formula  symmetry  functional  remark  result
SrInB2O6  R-3, #148  r²SCAN  -  calculated bandgap energy 0.00 eV
Nb2Co4Si3  P-3m1, #164  BEEF-vdW  doubtful: it includes the strain energy of another functional's geometry  formation energy per atom -0.22 eV per atom